Simulation summary

Calculations on PdAu5Ga4 in C2/m with r²SCAN yield a Pd 4d PDOS at EF (states/eV/Pd atom) of 0.27, an Au 5d PDOS at EF (states/eV/Au atom) of 0.11, a Ga 4s PDOS at EF (states/eV/Ga atom) of 0.11 and a Ga 4p PDOS at EF (states/eV/Ga atom) of 0.42. With r²SCAN, we obtain for Y4CoIr in C2/c an Y 4d PDOS at EF (states/eV/Y atom) of 0.55, a Co 3d PDOS at EF (states/eV/Co atom) of 0.32 and an Ir 5d PDOS at EF (states/eV/Ir atom) of 0.14. With r2SCAN+rVV10, we obtain for SrNb3Se6 in P63/mcm a Sr 4d PDOS at EF (states/eV/Sr atom) of 0.11, a Nb 4d PDOS at EF (states/eV/Nb atom) of 1.11 and a Se 4p PDOS at EF (states/eV/Se atom) of 0.10. Calculations on CuZn5 in P-62m with r²SCAN yield a Cu 3d PDOS at EF (states/eV/Cu atom) of 0.047 and a Zn 3d PDOS at EF (states/eV/Zn atom) of 0.004. Calculations on Yb3Cu4Ge4 in Immm with r²SCAN yield an Yb 5d PDOS at EF (states/eV/Yb atom) of 0.37, an Yb 4f PDOS at EF (states/eV/Yb atom) of 3.49, a Cu 3d PDOS at EF (states/eV/Cu atom) of 0.15, a Ge 4s PDOS at EF (states/eV/Ge atom) of 0.016 and a Ge 4p PDOS at EF (states/eV/Ge atom) of 0.40. With r2SCAN+rVV10, we obtain for Th6Sb3AsP2 in C2/m a P 3p PDOS at EF (states/eV/P atom) of 0.037. With r²SCAN, we obtain for Ca2Rh3IrSi4 in P-4m2 a Ca 3d PDOS at EF (states/eV/Ca atom) of 0.34, a Rh 4d PDOS at EF (states/eV/Rh atom) of 0.42, an Ir 5d PDOS at EF (states/eV/Ir atom) of 0.24 and a Si 3p PDOS at EF (states/eV/Si atom) of 0.40. With r²SCAN, we obtain for Ti2VAg in P4/mmm a Ti 3d PDOS at EF (states/eV/Ti atom) of 0.73, a V 3d PDOS at EF (states/eV/V atom) of 0.66 and an Ag 4d PDOS at EF (states/eV/Ag atom) of 0.062. Calculations on Am2OI3 in C2/m with r2SCAN+rVV10 yield an Am 6d PDOS at EF (states/eV/Am atom) of 0.065, an Am 5f PDOS at EF (states/eV/Am atom) of 1.78, an O 2p PDOS at EF (states/eV/O atom) of 0.18 and an I 5p PDOS at EF (states/eV/I atom) of 0.12. With r²SCAN, we obtain for Cu14ZnGe in Amm2 a Cu 3d PDOS at EF (states/eV/Cu atom) of 0.11, a Zn 3d PDOS at EF (states/eV/Zn atom) of 0.011, a Ge 4s PDOS at EF (states/eV/Ge atom) of 0.092 and a Ge 4p PDOS at EF (states/eV/Ge atom) of 0.46. With r²SCAN, we obtain for URh2Si2 in I4/mmm a U 6d PDOS at EF (states/eV/U atom) of 0.47, a U 5f PDOS at EF (states/eV/U atom) of 0.87, a Rh 4d PDOS at EF (states/eV/Rh atom) of 0.51 and a Si 3p PDOS at EF (states/eV/Si atom) of 0.18. Calculations on LuPt2Si in Pnma with r²SCAN yield a Lu 5d PDOS at EF (states/eV/Lu atom) of 0.43, a Lu 4f PDOS at EF (states/eV/Lu atom) of 0.002, a Pt 5d PDOS at EF (states/eV/Pt atom) of 0.16 and a Si 3p PDOS at EF (states/eV/Si atom) of 0.25.